Simulation summary

Crystal & Case & Theory & Remark & Distance from the F solute to the nearest Mo atom [Å] & Distance from the F solute to the nearest C atom [Å] & Atoms-in-molecules (AIM) charge of the F solute atom [e] & Fluorine solute atomic volume from Voronoi analysis [Å^3] \\
\hline
F at the coincidence interface of Mo(110) with two sheets of graphene & most stable site, one solute atom per 1.12 nm², matched at 16:22 surface cells, rotated by 6.2°, graphene strained by -0.1% and -2.6% & r²SCAN+rVV10 & an idealized interface, with no sites tried inside the graphene & 2.05 & 2.24 & -0.76 & 11.7 \\